DD-RSH-CAM gives Pt<sub>Pb</sub> in tetragonal perovskite PbTiO<sub>3</sub> (remark: spin-orbit coupling matters here, and is left out; less sure for a partly filled d or f shell; a charge may not be stable) a transition level above valence band (+4/+1) of 0.28 eV and a transition level below conduction band (+4/+1) of 3.58 eV.
r2SCAN with HSE06 band edges gives Rh<sub>La</sub> in rhombohedral perovskite LaAlO<sub>3</sub> (remark: less sure for a partly filled d or f shell; r2SCAN misplaces the host's 4f levels; a charge may not be stable; the host's gap may be too narrow) a transition level above valence band (-2/-3) of 5.13 eV and a transition level below conduction band (-2/-3) of 0.19 eV.
DFT-HSE06 gives the Al<sub>C</sub>–V<sub>C</sub> pair in cubic diamond (C) (net spin moment: 1 μB for charge -2, 0 μB for charge -3) (remark: an unsure charge correction) a transition level above valence band (-2/-3) of 3.69 eV and a transition level below conduction band (-2/-3) of 1.60 eV.
DFT-HSE06 predicts that Be<sub>Si</sub> in zircon-type ZrSiO<sub>4</sub> (remark: the host's gap may be too narrow) has a transition level above valence band (-1/-2) of 1.58 eV and a transition level below conduction band (-1/-2) of 4.88 eV.